Computed values

Compound & Symmetry & Method & Calculated density [g/cm3] & Average nearest-neighbour interatomic distance [Å] & Cell length a [Å] & Lattice constant c [Å] & Mean interatomic distance between molybdenum and its 16 nearest neighbouring atoms [Å] \\
\hline
HfV$_8$Mo$_3$ & No. 156 & r²SCAN & 8.259 & 2.605 & 5.014 & 8.069 & 2.950 \\